DFT results

Crystal; Symmetry; Case; Theory; Remark; Result
Ru; P63/mmc; cleavage through a sheet of Rh on Ru sites in the (0001) plane, 3.95 Rh per nm² or 1 per 4 primitive cells of the plane, neutral cell, cut between atomic planes 2.13 Å apart; r2SCAN; not checked against measurements; relaxed cleavage energy (sum over both faces) 5.52 J m⁻²
VN; Fm-3m; cleavage on the (110) plane, cut between atomic planes 1.45 Å apart, with V and N outermost on both sides; r2SCAN; "not checked against measurements; a lower magnetic state may have been missed; in r2SCAN the structure is unstable, or nearly so, even before it's strained; may depend on the slab's thickness; r2SCAN probably overstates the clean faces' magnetism"; relaxed cleavage energy (sum over both faces, 1×1 cell) 2.83 J m⁻²